Simulation summary

When BaMg2Cu (Cmcm) is calculated with r²SCAN, the electrons per atom (filled shells, Ba 5p) is 6.0, the band centre from the Fermi level (filled shells, Ba 5p) is -14.03 eV, the electrons per atom (filled shells, Cu 3d) is 9.9 and the band centre from the Fermi level (filled shells, Cu 3d) is -2.96 eV. We ran r²SCAN on intermetallic Ba2Pd4CuSn3 (P-4m2) and found that its formation energy is -0.62 eV per atom. When ordered Zr0.75Ti0.25Zn (P4/mmm) is calculated with r²SCAN, the formation energy is -0.29 eV per atom. We ran r²SCAN on intermetallic WRu3 (I4/mmm) and found that its volume is 14.1 Å³ per atom. We ran r²SCAN on NaTl2AsF6 (Fm-3m) and found that its mean Bader basin volume (Na) is 7.7 Å³, its mean Bader basin volume (Tl) is 27.5 Å³, its mean Bader basin volume (As) is 10.5 Å³ and its mean Bader basin volume (F) is 14.6 Å³. We ran r²SCAN on intermetallic Ca2AgGa2 (C2/m) and found that its permittivity at 633 nm (ε1) is -7.5 and its permittivity at 633 nm (ε2) is 15. We ran r²SCAN+U on khoharite (Mg3Fe2Si3O12) and found that its energy above hull is 70 meV/atom and its density is 3.85 g/cm³. We ran r²SCAN on YNiSiC (P4/nmm) and found that its absorption of a small sphere in water (400 to 700 nm) is 19 μm²/μm³ and its absorption of a small sphere in water (700 to 1350 nm) is 6.8 μm²/μm³. When intermetallic TaNb4Ga3 (I4/mcm) is calculated with r²SCAN, the colour CIELAB (L*) is 78, the colour CIELAB (a*) is -1, the colour CIELAB (b*) is -1 and the colour CIELAB (C*) is 1. We ran r²SCAN on intermetallic Ti2Pd9Zn (P4/mmm) and found that its shear modulus is 68.9 GPa, its Young's modulus is 184 GPa, its Poisson ratio is 0.33, its density is 10.5 g/cm³, its hydrostatic bulk modulus is 183 GPa and its universal anisotropy index is 1.2. We ran r²SCAN on intermetallic Ca2MgIr3Ga4 (P-4m2) and found that its electrons per atom (filled shells, Ir 5d) is 8.3, its band centre from the Fermi level (filled shells, Ir 5d) is -2.52 eV, its electrons per atom (filled shells, Ga 4s) is 1.3, its band centre from the Fermi level (filled shells, Ga 4s) is -6.90 eV, its electrons per atom (filled shells, Ga 4p) is 2.4 and its band centre from the Fermi level (filled shells, Ga 4p) is -3.22 eV. We ran r²SCAN+U shifted to the HSE06 gap on NaCu2UBr8 (sodium copper uranium bromide) (P-1) and found that its refractive index at long wavelengths is 2.04, its electronic permittivity is 4.17, its refractive index at 589 nm is 1.64, its birefringence at long wavelengths is 0.173, its birefringence at 589 nm is 0.540 and its onset of direct absorption at 1 per μm is 1.42 eV. We ran r²SCAN on La2AlGe3 (lanthanum aluminum germanide) (Pmm2) and found that its plasma frequency is 3.68 eV, its rms Fermi velocity is 4.82 ×10⁵ m/s, its resistivity times mean free path is 19.0 ×10⁻¹⁶ Ω m², its lowest plasma frequency is 2.86 eV, its highest plasma frequency is 4.14 eV and its resistivity times mean free path along best axis is 16.2 ×10⁻¹⁶ Ω m². We ran r²SCAN+rVV10 on ordered GeSe0.25S0.75 (Pm) and found that its electron mass (along b) is 0.19 m_e, its electron mass (at 2° from a) is 0.46 m_e and its electron mass (at 2° from the normal to the ab plane) is 5.9 m_e. When intermetallic SrCa5Mg3 (P63/mcm) is calculated with r²SCAN, the mean Bader charge (Sr) is 1.00 e, the mean Bader charge (Ca) is 1.10 e and the mean Bader charge (Mg) is -2.17 e. When Mn2Ti3O8 (manganese titanium oxide) (C2/m) is calculated with HSE06, the theoretical band gap is 2.95 eV. When C16H12F16I2N2 (P-1) is calculated with r²SCAN+rVV10, the energy above hull is 309 meV/atom, the cohesive energy is 4.47 eV/atom, the density is 2.37 g/cm³ and the formation energy with spin-orbit coupling is -0.761 eV/atom. When La4Ru2Ag (Cc) is calculated with r²SCAN, the formation energy is -0.27 eV per atom. When Pd5ZnP (palladium zinc phosphide) (P4/mmm) is calculated with r²SCAN, the mean Bader basin volume (Pd) is 15.9 Å³, the mean Bader basin volume (Zn) is 11.5 Å³ and the mean Bader basin volume (P) is 12.1 Å³. We ran r²SCAN on intermetallic MnPt2Cu6 (C2/m) and found that its elastic constant (C46) is -0.9 GPa. We ran r²SCAN+rVV10 on Sr4Sb3 (strontium antimonide) (I-43d) and found that its shear modulus is 18.9 GPa, its Young's modulus is 48.3 GPa, its Poisson ratio is 0.28, its density is 4.83 g/cm³, its hydrostatic bulk modulus is 36.3 GPa and its universal anisotropy index is 0.53. We ran r²SCAN+rVV10 shifted to the HSE06 gap on Pb2GeS4 (P21/c) and found that its refractive index at 589 nm (along b) is 2.88, its refractive index at 589 nm (at 6° from a) is 2.93 and its refractive index at 589 nm (nearly perpendicular to the ab plane) is 3.08. When intermetallic Sc2RuAl3 (R-3m) is calculated with r²SCAN, the states at the Fermi level is 0.64 per eV per atom. When intermetallic HfAg2Zn3 (P4/mmm) is calculated with r²SCAN, the volume is 16.2 Å³ per atom.